{"compound": "Zr3Fe3CuGe2", "space_group": "P-62m", "method": "r2SCAN meta-GGA", "mean interband ε2 from 800 to 2500 nm": 35}
{"compound": "LaCuSi", "space_group": "Immm", "method": "r2SCAN meta-GGA", "mean interband ε2 from 800 to 2500 nm": 28}
{"compound": "Y3Ru2Ge3", "space_group": "Cmcm", "method": "r2SCAN meta-GGA", "mean interband ε2 from 800 to 2500 nm": 26}
{"compound": "Ti4NbIr5", "space_group": "P4/mmm", "method": "r2SCAN meta-GGA", "mean interband ε2 from 800 to 2500 nm": 29}